Simulation summary

Calculations on the N_O–S_O complex in monoclinic HfO₂ (space group P2₁/c, monoclinic) (charge 0, spin 1/2, on the O site with 4 Hf at a mean 2.20 Å and the O site with 3 Hf at a mean 2.08 Å, about C1 symmetry, nucleus: Hf with 5 O at 2.06 to 2.25 Å, 1 N at 2.18 Å and 1 S at 2.59 Å, 2.18 Å from the atom with the most spin) with DD-PBE0 on HSE06 geometries (remark: this charge is never the stable one; the isotropic part lacks core polarization) yield an isotropic component of the ¹⁷⁷Hf hyperfine tensor of -18.0 MHz and a ¹⁷⁷Hf dipolar HFC A_dip (A∥ = A_iso + 2A_dip) of 2.04 MHz.
Calculations on W_Hf in ordered Hf₀.₅Zr₀.₅O₂ (space group Pc, monoclinic) (polar orthorhombic phase, Hf and Zr in alternate (001) planes, charge 0, spin 1, about C1 symmetry, nucleus: Hf with 7 O at 2.05 to 2.25 Å, 3.53 Å from the atom with the most spin) with r²SCAN on HSE06 geometries (remark: hardly checked against measurements for such a metal; the isotropic part lacks core polarization) yield an isotropic component of the ¹⁷⁷Hf hyperfine tensor of 5.20 MHz and a ¹⁷⁷Hf dipolar HFC A_dip (A∥ = A_iso + 2A_dip) of 0.32 MHz.
Calculations on the B_Si–Y_Hf complex in tetragonal HfSiO₄ (space group I4₁/amd, tetragonal) (charge -1, spin 1/2, about Cs symmetry, nucleus: Hf with 8 O at 2.06 to 2.45 Å, 2.2 Å from the atom with the most spin) with hybrid DFT (HSE06) (remark: the isotropic part lacks core polarization) yield an isotropic component of the ¹⁷⁷Hf hyperfine tensor of -38.5 MHz and a ¹⁷⁷Hf dipolar HFC A_dip (A∥ = A_iso + 2A_dip) of 2.96 MHz.